Simulation summary

r²SCAN predicts that substitutional arsenic on the oxygen site (AsO) in monoclinic HfO2 (O site, CN = 3 (Hf), d_avg = 2.08 Å, M = 1 μB (q = 0), 0 μB (q = -1)) (remark: one charge is never the lowest (negative U); such values missed their lab check) has a PL FWHM (0 K, electron capture, initial charge 0) of 0.48 eV.